DFT results

| Crystal | Symmetry | Case | Method | Remark | Result |
|---|---|---|---|---|---|
| LaBiAl2O6 | I-42m | -0.5% uniaxial strain along [001] | SevenNet-0 (machine-learned potential) | - | strain energy 0.175 meV per atom; σ$_{uniaxial}$ (tensile > 0) -1.032 GPa |
| BN | - | free-standing 2D crystal, +2% biaxial strain in its plane | r²SCAN | - | CBM depth below vacuum 0.85 eV |
| ScSbSe$_{2}$Te | #160 | - | GW (G0W0 from PBE) | - | computed electronic band gap 1.44 eV |
| Co4BC | I422 | spins ferromagnetic | LDA | doubtful | formation energy per atom -0.01 eV/atom |
| CdMnTe$_{2}$ | #156 | - | GGA-PBE | not the ground state | harmonic average of the effective mass of holes over crystal directions 0.190 m0; highest spin magnetic moment among all atomic sites 4.305 μ_B |
| CuSn$_{4}$ | #68 | -1.5% biaxial strain in the (010) plane | r²SCAN | - | computed electronic band gap 0.00 eV |
| Ru$_{3}$Al | #71 | - | PET-OMat-S (machine-learned potential) | - | volume per atom 13.7 Å³ per atom |
| MnSiN$_{2}$ | #33 | -1% biaxial strain in the (010) plane | r²SCAN | - | harmonic average of the effective mass of holes over crystal directions 1.306 m0; highest spin magnetic moment among all atomic sites 4.257 μ_B; strain energy 2.317 meV per atom; avg. in-plane stress (+ = tension) -3.372 GPa |